* tetragonal CuGa<sub>2</sub>LiS<sub>4</sub> (space group I-42m): HSE06 hybrid DFT mean atomic volume 19.3 Å³/atom